DFT results

SevenNet-0 (machine-learned potential) run on BiCdTl₃ (P2₁/m) (remark: doubtful: it relaxed to a cell whose proportions differ from the given one's by over 8%) finished: E_form = 0.0 eV atom⁻¹
DFT (r2SCAN) run on AlTlCu₂S₄ (I4̄) finished: E_form = -0.6 eV atom⁻¹
DFT (PBEsol) run on InFe₂Nb (Fm3̄m) finished: E_form = 0.0 eV atom⁻¹
r²SCAN+rVV10+SOC run on Nb2WS6 (C2/m) (remark: doubtful: it includes the strain energy of another functional's geometry) finished: E_form = -1.1 eV atom⁻¹
DFT (PBEsol) run on ordered Ge₀.₇₅Si₀.₂₅ (P2₁/m) finished: E_form = 0.0 eV atom⁻¹
optPBE-vdW run on Ge₅SiC (Imm2) finished: E_form = 0.3 eV atom⁻¹
DFT (PBEsol) run on Cs₆TeSO₈F₂ (F4̄3m) finished: E_form = -1.9 eV atom⁻¹
SevenNet-l3i5 (machine-learned potential) run on CuZn₃O₄ (Pm3̄m) finished: E_form = -1.1 eV atom⁻¹